First-principles data

ordered ScNb3As0.5P1.5 (Amm2) by PET-OMAD-S (machine-learned potential) => atomic volume 16.4 Å³/atom
V-Ag compound VAg5 (P2/m), pressurized to 6 GPa by PBEsol+DMFT => largest local d moment surviving at long times in the paramagnet 3.459 Bohr magnetons, largest instantaneous d-shell magnetic moment 3.604 Bohr magnetons
La-Au-Cd-Ga compound LaAu2CdGa2 (P-3m1), uniaxial strain ∥ [0001]: +1.5% by r2SCAN meta-GGA => D(E) averaged from about 0.2 eV below to about 0.2 eV above EF 0.467 states/eV per atom, applied uniaxial stress (σ > 0 for tension) 1.049 GPa
Zr-Ti-Cu-Ag compound Zr4Ti4CuAg3 (Cm), -1.5% biaxial strain parallel to (010) by r2SCAN meta-GGA => D(E) averaged from about 0.4 eV below to about 0.4 eV above EF 0.751 states/eV per atom, elastic strain energy 4.337 meV per atom, direction-averaged in-plane stress σip (positive for tension) -2.419 GPa
Re-Ir compound ReIr8 (I4/mmm) by r2SCAN meta-GGA => bulk modulus K 379 GPa
Cu2ZnCdGa2S6 (P1), +2.4% biaxial strain in the (001) plane by BEEF-vdW => average electron effective mass 0.12 m_0
Ge4Si5C3 (Cm) by r2SCAN meta-GGA => unit-cell parameter a 21.80 Å, lattice parameter b 3.846 Å, lattice parameter c 5.576 Å, density 3.356 g/cm³, average nearest-neighbour interatomic distance 1.949 Å, angle between the a and c axes of the conventional cell 98.58 degrees
Ni2AuZn (I4/mmm) by DFT (PBEsol) => formation energy per atom -0.11 eV per atom